monoclinic hafnium(IV) oxide, Ru in an interstitial position, spin-polarized, total moment 1 μB at charge state -1 and 0 μB at charge state -2 | HSE06 (remark: one charge is never the lowest (negative U); such energies were too low in their lab check) | vertical photoionisation energy for electron release from charge state -2 1.95 eV